Calculated properties

[DFT (r2SCAN)] GaAl₄Sb₅(100) surface [I-4m2, tetragonal], 4.4 Å thick layer: surface energy σ = 0.53 J/m²
[HSEsol] HfTi₃Ge₂Si₆ [C2, monoclinic]: density of states N(E) averaged over approximately EF ± 0.4 eV = 0.276 states/eV per atom
[DFT (r2SCAN)] Ca₂IrRhZn₄ [Amm2, orthorhombic]: average distance between Ir and its 9 nearest neighbours = 2.701 Å
[mBEEF] Ti₃TaAl₂N₂ [P3m1, trigonal], sulfur substituting for nitrogen (S_N) (next to 3 Ta and 3 Ti), 1 in every 8 substituted (remark: doubtful: it includes the strain energy of another functional's geometry): substitution energy E_sub = 3.21 eV
[hybrid DFT (HSE06)] InAl₃AsSb₃ [P1, triclinic], phosphorus substituting for arsenic (P_As), 1 in every 4 substituted: calculated widest DOS gap near the Fermi level EF = 0.963 eV, calculated energy gap between occupied and unoccupied states = 0.963 eV
[DFT (r2SCAN)] Hf₂Se, (0001) film, thickness: approx. 12 Å: density of states N(E) averaged over approximately EF ± 0.2 eV = 1.232 states/eV per atom
[r2SCAN+SOC] CaNiGa₆ [P4/mmm, tetragonal], aluminum substituting for gallium (Al_Ga) (9-fold site), 1 in every 24 substituted (remark: doubtful: it includes the strain energy of another functional's geometry): substitution energy E_sub = -0.17 eV
[DFT (PBEsol)] tetragonal BaTiO₃, magnesium substituting for titanium (Mg_Ti), with 25% magnesium: net magnetic moment of the simulation cell (spin only) = 1.994 Bohr magnetons, maximum site-projected spin moment = 0.114 Bohr magnetons
[DFT (r2SCAN)] Sc₆ZrS₈ [Fm-3m, cubic], neutral sulfur monovacancy (V_S) (5-fold site), 30-atom cell, chemical potentials of the pure elements: formation enthalpy = 4.29 eV
[hybrid DFT (HSE06)] KLaS₂ [R-3m, rhombohedral], yttrium substituting for lanthanum (Y_La), 1 in every 7 substituted: unit-cell edge length a = 4.248 Å, cell length c = 22.04 Å, ⟨d⟩ from the doped site to its 6 NNs = 2.793 Å, lattice volume change on a per-atom basis = -1.589 %
[PET-MAD-S 1.6 (machine-learned potential)] Rh₂B(001) surface [Pnnm, orthorhombic], 4.7 Å thick layer: surface energy σ = 2.66 J/m²
[DFT (PBEsol)] PdAg3 [P63/mmc]: density of states N(E) averaged over approximately EF ± 0.4 eV = 0.292 states/eV per atom